First-principles data

Within r2SCAN, CHf₃Mg in No. 221 (remark: doubtful: two programs disagree under PBEsol) is found to have an absorption index k at 589 nm of 2.484 and a real part of the complex refractive index at 193 nm of 1.977.

Within MACE-MPA-0 (machine-learned potential), Ag₂Co₃Cu₂ in No. 12 is found to have a ΔE_f of 0.2 eV atom⁻¹.

PdSb₂U in No. 129 ((001) plane strained biaxially by +3%) was studied in PBEsol, where its average volume per atom equals 22 Å³/atom.

Within GAM, IGZO (InGaZnO₄) in No. 160 ((112̄0) plane strained biaxially by +1.5%) is found to have a computed E_g (direct) of 1.220 eV. In the lab, unstrained InGaZnO4 (R-3m) shows a band gap of 3.5 eV (single crystal).

C₇H₅Br₂NO₂ in No. 2 was studied in r2SCAN+D3(BJ), where its ΔE_f equals -0.2 eV atom⁻¹.

Within M06-SX, NiAs-type magnesium telluride in No. 194 ((0001) biaxial strain, ε_∥ = +4.5%, ε_⊥ = 0) is found to have a computed band gap E_g of 1.5 eV. Measurements on unstrained MgTe (phase not stated) find a band gap of 3.49 eV.

Within HSE06, O₄Pb₂V in No. 139 is found to have a magnetic moment per atom of 0.1 μ_B/atom.

hcp aluminum (-0.8% uniaxial deformation along [0001]) was studied in r2SCAN+D3(BJ), where its electronic DOS in a window of about ±0.2 eV centered on the Fermi energy equals 0.384 states/eV per atom and its mean Fermi velocity ⟨v_F⟩ equals 14.91 10⁵ m/s.

iron antimonate (FeSbO₄) in No. 109 was studied in PBEsol (remark: doubtful: the gap is so narrow that the bands may be crossed or inverted), where its computed band gap E_g equals 0.0 eV.

aluminum niobate (AlNbO₄) in No. 63 was studied in HSE06, where its computed E_g (direct) equals 5.135 eV.

Within PET-OMat-S (machine-learned potential), Ba₂KP₂Rb in No. 115 is found to have a B_0 of 24 GPa.

C₄Fe₈Ga in No. 87 was studied in PBEsol, where its average volume per atom equals 9 Å³/atom.

CdS₇SeZn₇ in No. 156 was studied in PBEsol, where its average volume per atom equals 20 Å³/atom.

Within BEEF-vdW, CrRuV₆ in No. 65 is found to have a computed band gap E_g of 0.0 eV.

Cl₆CoRh in No. 148 (pressurized to 3 GPa) was studied in rMS-RPBEl, where its computed band gap E_g equals 0.0 eV.

AlAs₄B₂Ga in No. 1 was studied in HSE06, where its ΔE_f equals -0.1 eV atom⁻¹.

BiO₂Sr₂Te₃Y in No. 8 ((001) plane strained biaxially by +2.4%) was studied in PBEsol (remark: doubtful), where its conduction-band effective mass equals 0.65 m0.

Bi₂FInO₄ in No. 12 ((001) biaxial strain, ε_∥ = +1.6%, ε_⊥ = 0) was studied in PBEsol, where its energy at which optical absorption first reaches 10 per micrometre equals 3.228 eV, its R(589 nm) equals 21.51 %, its real part of the complex refractive index at 589 nm equals 2.730, its absorption index k at 589 nm equals 0.004, its real part of the complex refractive index at 193 nm equals 2.079 and its absorption index k at 193 nm equals 1.649.

xenon (Xe) in No. 229 (pressurized to 4 GPa) was studied in HISS, where its computed band gap E_g equals 8.0 eV. In the lab, Xe (solid) at ambient pressure shows a band gap of 9.28 eV (Wannier exciton series limit, exciton absorption spectra).

Within r2SCAN, Ga₂Mg₂O₅ in No. 194 is found to have an average volume per atom of 11 Å³/atom.

Within PBEsol, IrMn₈ in No. 139 (at the lattice parameters of IrNi₈) (remark: doubtful: two programs disagree under PBEsol) is found to have an electronic DOS in a window of about ±0.2 eV centered on the Fermi energy of 1.461 states/eV per atom.

B₂GaO₆Y in No. 148 was studied in PBEsol, where its conduction-band effective mass equals 0.66 m0.

Within OFR2, Cl₄I₂Rb₂Sn in No. 139 is found to have a conduction-band effective mass of 0.38 m0.

Within r2SCAN, ordered Ta₀.₅Nb₀.₅Mo₆ in No. 148 is found to have an electronic DOS in a window of about ±0.4 eV centered on the Fermi energy of 0.519 states/eV per atom.

CoGaU in No. 189 ((0001) biaxial strain, ε_∥ = +2.4%, ε_⊥ = 0) was studied in LDA, where its electronic DOS in a window of about ±0.2 eV centered on the Fermi energy equals 1.620 states/eV per atom, its degree of spin polarisation around E_F equals 52.21 % and its largest on-site spin moment equals 1.047 μB.

MnS₄SiTl₂ in No. 121 was studied in r2SCAN, where its average volume per atom equals 24 Å³/atom.

Within PBEsol, MnCr2SiSe6 in R3 (-1% biaxial strain in the (0001) plane) is found to have an electronic DOS in a window of about ±0.2 eV centered on the Fermi energy of 0.431 states/eV per atom, a degree of spin polarisation around E_F of 42.72 %, a largest on-site spin moment of 3.444 μB, an elastic strain energy of 1.561 meV atom⁻¹ and a half-trace of the in-plane stress tensor (compression negative) of -1.307 GPa.

Sr4Ni3P in Pmm2 was studied in PET-OMat-S (machine-learned potential), where its G_H equals 16.99 GPa, its Hill-averaged Young's modulus equals 43.23 GPa, its ν_H equals 0.272, its longitudinal acoustic velocity (polycrystalline average) equals 3.494 km/s, its transverse wave speed c_T in a polycrystalline solid equals 1.955 km/s and its Debye temperature (elastic) equals 218.6 K.

CdNi₂Sc in No. 225 was studied in HSE06, where its ΔE_f equals -0.3 eV atom⁻¹.

Cu₇MgO₈ in No. 8 was studied in SevenNet-l3i5 (machine-learned potential) (remark: doubtful: it relaxed to a cell whose proportions differ from the given one's by over 8%), where its ΔE_f equals -0.7 eV atom⁻¹.

MnPd₂Pt₉ in No. 123 was studied in MACE-MPA-0 (machine-learned potential), where its stiffness matrix element C44 equals 86.71 GPa, its ν_H equals 0.365, its longitudinal acoustic velocity (polycrystalline average) equals 4.198 km/s, its transverse wave speed c_T in a polycrystalline solid equals 1.934 km/s and its Debye temperature (elastic) equals 260.6 K.

Within r2SCANh, GdKTe₄ in No. 125 is found to have a magnetic moment per atom of 1.2 μ_B/atom.